First-principles data

Compound, Symmetry, Functional, High-frequency dielectric constant ε_∞ (r2SCAN), observed
LaCuI4, P4/nbm, r²SCAN, 5.05, -
HfSn3O8, Pmmm, r²SCAN, 4.17, -
Cd2ZnPSCl, Cc, r²SCAN, 5.51, -
ordered Sr0.5Ca0.5O, R-3m, r²SCAN, 3.54, -
CdSeS, P213, r²SCAN, 7.64, -
GaAl3Ge4As4O24, Cmm2, r²SCAN, 3.88, -
LiCa3YMg3SeS7, R3m, r²SCAN, 4.99, -
ZnTa2O6, P321, r²SCAN, 4.88, -
Ca4Bi2O, I4/mmm, r²SCAN, 8.68, -
CsNbOF4, C2, r²SCAN, 2.54, -
Sr10Ca2Ga4Al10O32Te, I-4, r²SCAN, 2.97, -
Ca4PbO5, I4/m, r²SCAN, 4.62, -
BaMg2Sb2, P-3m1, r²SCAN, 8.78, -
Hg2Zn2Se3S, C2, r²SCAN, 8.41, -
Li2Ca2MgSn2Te6, R3m, r²SCAN, 9.54, -
ZnMoO4, I-4, r²SCAN, 2.39, -
YInS2, R-3m, r²SCAN, 7.47, -
monoclinic Ga2S3, Cc, r²SCAN, 5.57, "Ga2S3 (γ, F-43m): electronic permittivity 5.8 (298 K, infrared reflectivity)"
Ca3B2N4, Cmce, r²SCAN, 3.96, -
Cu2Mg7Zn19Te27, Imm2, r²SCAN, 7.32, -
GaO, Pbca, r²SCAN, 4.22, -
LaY5W4Sb2O24, P2, r²SCAN, 5.09, -
Ag3Al5S9, Cc, r²SCAN, 5.20, -
ZnGa4As4Te, I-4, r²SCAN, 11.37, -
luzonite-type In0.25Ga0.75As, -, r²SCAN, 12.30, -
luzonite-type In0.25Ga0.75P, -, r²SCAN, 9.49, -
V2W3O14, Cm, r²SCAN, 5.49, -
AsSe2, C2/m, r²SCAN, 9.61, -
W3TeS5, Cm, r²SCAN, 11.19, -
SiPSe, P21, r²SCAN, 6.85, -
Sc3SbS6, P-3, r²SCAN, 7.93, -
Ta2WMo2O14, C2/m, r²SCAN, 4.82, -